V₇B₆S₆ (P3̄1m) | GGA-PBE | net moment 0.11 μB per atom
Sr₃Fe₂O₅I₂ (I4/mmm) | r2SCAN+U | net moment 0.00 μB per atom
barium bismuth indium oxide (Ba₂BiInO₆) (Fm3̄m) | r²SCAN | density 7.61 g/cm³ | energy above competing phases -29 meV/atom | cohesive energy 4.72 eV/atom
cesium thallium oxide (CsTlO₂) (R3̄m) | an optimally tuned hybrid (PBE-based) | tuned share of exact exchange at short range 14.0 % | spread of the Wannier function that it's tuned on 1.32 Å²